{"formula": "Hf2Zr3N5", "sg": "C2/m", "xc": "PBE", "density of states within about 0.2 eV of the Fermi energy [states/eV per atom]": 0.317}